First-principles data

| Formula | Space group | Case | Method | Remark | Result |
|---|---|---|---|---|---|
| hydroxylated m-HfO₂(-111) surface (OH coverage: 2.3 nm⁻² terminal, 2.3 nm⁻² bridging) | - | band of the C-O stretch of CO bonded to Mo (the lower in wavenumber of 2 such; 2 modes per cell) at the reacting site after the step Mo(CO)6 → Mo(CO)5* + CO, 1.3 nm² supercell | PBEsol | such values missed their lab check in r2SCAN+rVV10; the product may have lower forms | harmonic wavenumber (intensity-weighted mean) 2006 cm-1 |
| amorphous In-Ga-Zn oxide (In:Ga:Zn = 3:1:2) | - | O atom (bonded to 1 In and 2 Ga; 3.50 Å from the defect) at an O vacancy (charge 0; the missing O was bonded to 2 In and 1 Ga; nearest metals In at 1.7 Å, In at 1.9 Å, Ga at 2.3 Å, In at 3.3 Å and In at 3.7 Å) | HSE06 on r2SCAN geometries | such values missed their lab check; a learned potential made the glass; it may ionize in a larger cell | quadrupole coupling C_Q of ¹⁷O 5.26 MHz |
| gaseous SeHMe | - | name: hydrido(methyl)selenium | binary-encounter-Bethe (BEB) theory on Hartree-Fock orbitals with an ωB97M-V threshold | not checked against measurements | electron-impact ionization rate coefficient (Maxwellian electrons, kT = 2 eV) 3.9e-16 m³/s; electron-impact ionization rate coefficient (Maxwellian electrons, kT = 3 eV) 2.6e-15 m³/s; electron-impact ionization rate coefficient (Maxwellian electrons, kT = 5 eV) 1.4e-14 m³/s; electron-impact ionization rate coefficient (Maxwellian electrons, kT = 10 eV) 6.3e-14 m³/s |
| Mo(110)-(2×1)-O (θ = 1/2, 3-fold hollow sites) | - | surface Mo atom (bonded to O and 10 Mo, and to N of the adsorbate; 1.0 Å below the adsorbate-free surface's top heavy atom) beside intact adsorbed 1,2,4-triazole, coverage 0.89 × 10¹⁴ cm⁻² | r2SCAN ΔSCF on r2SCAN+rVV10 geometries | its lab check passed, but had no case like this | core-level Mo 3d5/2 binding energy (from the Fermi level, calibrated to one measured line) 228.21 eV; core-level Mo 3d5/2 binding-energy shift (relative to the substrate's own line) 0.31 eV; initial-state part of the Mo 3d5/2 shift (relative to the substrate's own line) 0.46 eV; final-state (screening) part of the Mo 3d5/2 shift (relative to the substrate's own line) -0.15 eV |
| antipolar orthorhombic (Pbca) ZrO2 with Ba on 3.12% of the cation sites and compensating vacancies on 1.56% of the O sites | - | clamped to the polar phase's (111) plane at +1% biaxial strain, in its own lowest orientation, one quasi-random Zr31BaO63 cell | r2SCAN+rVV10 | not checked against measurements | energy relative to the polar Pca21 film -7.2 meV per formula unit |
| gas-phase reaction Ag(iPrCp) → Ag + iPrCp | - | - | a collision-limit estimate on r2SCAN-D4//PBE0-D3(BJ) | not checked against measurements | log10 of an upper bound on the high-pressure rate constant in s⁻¹ (200 °C) 1.5; log10 of an upper bound on the high-pressure rate constant in s⁻¹ (300 °C) 4.1; log10 of an upper bound on the high-pressure rate constant in s⁻¹ (400 °C) 6.0 |
| VSi₂ | P6₂22 | substrate-free layer, 0.21 nm thick, parallel to the (0001) plane, 1 monolayer | RPBE on rescaled r2SCAN geometries | - | density of states at the Fermi level 0.853 states/(eV atom) |
| Si dangling bond back-bonded to three C atoms near the Al₂O₃/4H-SiC(0001) interface | - | 0.8 Å into the 4H-SiC from interface 1, the Si face, (0001), of 4H-SiC against Al2O3, total charge 0, reaction: Si• + H2O → Si-OH + H | HISS | one path at one site in one model; an end point may not be fully relaxed; the path dips below its end; not checked against measurements | reaction energy (final less initial state) -0.48 eV |
| HfO₂ on Al₂O₃ (both amorphous) | - | Al atom (bonded to 6 O at 1.84 to 1.99 Å; at the interface) in a stack | r2SCAN ΔSCF on HSE06 geometries | atoms' shifts narrowly missed their lab check; one small model of the interface; the frozen core made Al's shifts 12% off in test molecules | core-level Al 2p binding-energy shift (relative to the mean line inside the amorphous Al2O3) -0.42 eV |
| L12 Au₃Cu | - | DFT-r2SCAN optimised crystal structure | r2SCAN + Boltzmann transport with a constant mean free path | this method missed its lab check; the bands' parts of the mean Hall coefficient nearly cancel, so unequal scattering could change even its sign | ordinary weak-field Hall coefficient at 295 K (negative if electron-like) -0.697 ×10⁻¹⁰ m³/C |
| an O vacancy with added NH near the interface of amorphous HfO2 on amorphous In2O3 | - | 0.6 Å into the amorphous In2O3 from interface 1 | TASK | one site in one model; a metastable level in HSE06; the glass itself may hold the carrier; the same calculation in HSE06 missed its lab check | transition level above valence band of amorphous In2O3 (+1/0) 0.04 eV |
| the gas-phase dissociative ionization e⁻ + CoCp(CO)(NH3) → Co(CO)(NH3)⁺ + Cp + 2 e⁻ | - | - | B2GP-PLYP-D3(BJ)//ωB97X-D3(BJ) | not checked against measurements; a ground state's spin is unsure; spin-contaminated | thermochemical threshold energy at 0 K 8.05 eV |
| ZrHfO₄ | P-1 | P dopant on an O site, ordered alloy, Wyckoff position 2i with 1 Hf, 2 Zr and 1 O neighbors at an average distance of 2.20 Å | HSE06 | an unsure finite-size correction; the host's gap may be too narrow; not checked against measurements | transition level above valence band (+5/+3) 2.57 eV; transition level below conduction band (+5/+3) 2.88 eV |
| oxygen vacancy (V_O) in the vicinity of the β-Ga₂O₃(-201)/amorphous SiO₂ interface | - | 1.0 Å into the β-Ga2O3 from interface 1, total charge 0, reaction: the O vacancy + H2 → 2 H on its cations | HISS | one path at one site in one model; not checked against measurements | forward barrier 1.94 eV; reverse barrier 2.35 eV; reaction energy (final less initial state) -0.41 eV |
| Co(CO)3 adsorbed on Co/Si-terminated CoSi2(110) | - | - | RPBE//rev-vdW-DF2 | the same calculation in rev-vdW-DF2 missed its lab check | formation energy (against Co(s), CH4(g), H2O(g) and H2(g)) 4.67 eV |
| the first intermediate in the aqueous cleavage of the Si-Ge bond of Si(GeH3)(OH)2-GeH3 (a cluster model of SiGe) by water | - | 3 further explicit waters, in pure water, associative path; at this point: adduct | ωB97M-V/SMD//B3LYP-D4 | - | Si-Ge Wiberg bond order (bond to the leaving group) 0.66; intrinsic atomic orbital charge on the central Si 1.31 e; intrinsic atomic orbital charge on the leaving Ge -0.07 e |
| second transition state in the aqueous cleavage of the Si-O bond of Si(NHSiH3)2(OH)-OSiH3 (a cluster model of silicon oxynitride) by F⁻ | - | 3 further explicit waters, etchant at 1 mol/L, associative path; at this point: Si-O breaks | B3LYP-D4/C-PCM | - | Si-O distance (bond to the leaving group) 2.614 Å; magnitude of the imaginary frequency 69 cm-1 |
| NH₃ on O-terminated TiN(111), with 1 ML O in the next-layer N sites and 1/3 of the O atoms capped by H | - | molecularly adsorbed at 1.08 per nm² | r2SCAN+rVV10 | an idealized termination | net Bader charge on the adsorbate 0.09 e; work function change on adsorption -0.62 eV |
| SiCl₃N(CH₃)₂ adsorbate on Si-terminated RhSi(011) with the MnP structure (lattice axes b < a < c) | - | - | optB88-vdW//rev-vdW-DF2 | the same calculation in rev-vdW-DF2 missed its lab check on binding energies | harmonic free energy of adsorption at 10 Pa (200 °C) 0.35 eV; harmonic free energy of adsorption at 10 Pa (300 °C) 0.64 eV; harmonic free energy of adsorption at 10 Pa (400 °C) 0.93 eV |
| amorphous Si3N4 with 4.3 NH2 and 4.3 NH per nm² | - | Hf(NO3)4 adsorbed on a full inhibitor layer of acetic acid (bound by AcOH + NH2* → C2H3O2* + NH3; 4.3 per nm²), 1.16 nm² cell | transition-state theory on HSE06-D3(BJ)//r2SCAN+rVV10 | not checked against measurements; one patch of a glass that a learned potential made; the slab has a lower form; with estimated vibrations | Arrhenius activation energy of molecular desorption (250 °C) 1.09 eV; log10 of the rate constant of molecular desorption in s⁻¹ (150 °C) 7.6; log10 of the rate constant of molecular desorption in s⁻¹ (250 °C) 10.1; log10 of the rate constant of molecular desorption in s⁻¹ (350 °C) 11.8 |
| cod adsorbed on Ir(211) | - | cod: 1,5-cyclooctadiene | r2SCAN+rVV10//rev-vdW-DF2 | the same calculation in rev-vdW-DF2 missed its lab check | adsorption energy (negative if bound) -3.78 eV; formation energy (against CH4(g) and H2(g)) 5.43 eV |
| Ge(100)-(2×1):H with one H bonded to each Ge of every dimer | - | band of the rock of CH3 bonded to N (mixed with the antisymmetric N-C stretch of CH3 bonded to N; the 3rd highest in wavenumber of 3 such; one mode per cell) at the reacting site after the step Ge-H* + SiMe3(NMe2) → Ge-NMe2* + SiHMe3, 1.3 nm² supercell | r2SCAN+rVV10 | not checked against measurements; this method's intensities are noisy on Si and Ge, and weak ones by twofold or more; the product may have lower forms | infrared intensity (per cell, field normal to the surface) 0.2 km/mol |
| reaction 2 BeCl₂(s) = Be₂Cl₄(g) | - | chain structure, space group Ibam, 2 formula units per primitive cell | rev-vdW-DF2 | this method missed its lab check on differences between like compounds | change in zero-point energy on sublimation -3.4 kJ/mol |
| the reaction Cu(dmap)2* → Cu(CH3N(CH3)CH2C(CH3)O)(dmap)* + H* on Al-terminated θ-CuAl2(001) precovered with 3.8 CH3 per nm² | - | 1.83 nm² cell, dmap: 1-dimethylamino-2-propoxide | r2SCAN+rVV10//rev-vdW-DF2 | the same calculation in rev-vdW-DF2 missed its lab check on clean surfaces' barriers; the barrier may be too high, as the path starts above the reactants' lowest state; the surface itself rearranges; the layer rearranges into a higher form than its reference, and a lower one may exist; the search may have missed a lower arrangement of the layer; it binds differently on the clean surface | energy of the transition state less that on the clean surface, both relative to the gas 0.24 eV |
| In₂IrLi | Fm-3m | DFT-r2SCAN optimised crystal structure | HSE06 + Boltzmann transport with a constant mean free path | the same calculation in r2SCAN missed its lab check | apparent carrier density from the size of the mean Hall coefficient at 295 K 8.40 ×10²² cm⁻³; Hall mobility at 295 K per nm of mean free path 0.765 cm²/(V s) |
| an O vacancy near the interface of HfO2 on Si(001) | - | 3.8 Å into the amorphous HfO2 from interface 1, the upper (001) face of Si against HfO2, at a site bonded to 4 Hf | HSE06 | one site in one model | net spin moment (charge state +2) 0.00 μB; shortest distance across the vacancy, Hf-Hf (charge state +2) 3.67 Å |
| atomic F adsorbed on Si-terminated tetragonal MoSi2(112) | - | - | detailed balance with unit sticking on r2SCAN+rVV10//rev-vdW-DF2 | the same calculation in rev-vdW-DF2 missed its lab check on binding energies | log10 of the desorption rate constant in s⁻¹ (200 °C) -44.0; log10 of the desorption rate constant in s⁻¹ (300 °C) -33.8; log10 of the desorption rate constant in s⁻¹ (400 °C) -26.6 |
| single Rh adatom on diamond(111), with one H on each top C atom | - | - | HSE06+D3(BJ)//r2SCAN+rVV10 | the same calculation in r2SCAN+rVV10 missed its lab check on metal adatoms; it has partly or wholly broken a bond of the surface | adsorption energy from the free atom (negative if bound) -1.192 eV |
| gas-phase bond fission of Ta(SiCl₃)Cl₄ yielding Ta(SiCl₃)Cl₃ + Cl | - | - | B2GP-PLYP-D3(BJ)//ωB97X-D3(BJ) | not checked against measurements | bond dissociation energy at 0 K 3.89 eV |
| C2H4 adsorbed on Ni-terminated δ-Ni2Si(100) (axes b < a < c) | - | - | optB88-vdW//rev-vdW-DF2 | the same calculation in rev-vdW-DF2 missed its lab check | adsorption energy (negative if bound) -1.32 eV; formation energy (against CH4(g) and H2(g)) 1.00 eV |
| InGaZnO₄ (amorphous, low density, 4.75 g/cm³) | - | Zn atom (bonded to 4 O at 1.94 to 2.04 Å), non-defective cell, melt-quench realization 7 | LAK on r2SCAN geometries | such values missed their lab check; a learned potential made the glass | quadrupole coupling C_Q of ⁶⁷Zn 16.2 MHz |
| chlorine incorporated at one Si lattice site 3.0 Å beneath the NiSi₂(111) surface (Si-terminated) | - | - | rev-vdW-DF2 | this method missed its lab check on pure metals | substitution energy (Cl taken from gaseous HCl minus ½ H2, Si returned to solid Si) 2.75 eV; segregation energy (from the like site 4.6 Å deep, negative if this site is favored) -0.09 eV |